{"compound": "ScB2N3", "space_group": "Fmm2", "method": "rev-vdW-DF2", "formation energy [eV per atom]": -0.8}
{"compound": "ordered AlSe₀.₅S₀.₅", "system": "isolated sheet", "method": "PET-OMAD-S (machine-learned potential)", "formation energy [eV per atom]": -0.7}
{"compound": "CoCdLiF₆", "space_group": "C2/c", "method": "PBE+U", "formation energy [eV per atom]": -2.5}
{"compound": "InScS₂Se", "space_group": "P2/m", "method": "PET-OMat-S (machine-learned potential)", "formation energy [eV per atom]": -1.0}
{"compound": "Ta₃WCr₂C₆", "space_group": "P3", "method": "PBE", "formation energy [eV per atom]": 0.0}
{"compound": "SbAlPAs", "space_group": "P3m1", "method": "PBE+D3(BJ)", "formation energy [eV per atom]": 0.0}
{"compound": "NaAu2Ag2P4", "space_group": "P-3m1", "method": "LDA", "formation energy [eV per atom]": 0.0}
{"compound": "ScInAlN3", "space_group": "P3m1", "method": "PET-MAD-S 1.6 (machine-learned potential)", "formation energy [eV per atom]": -1.1}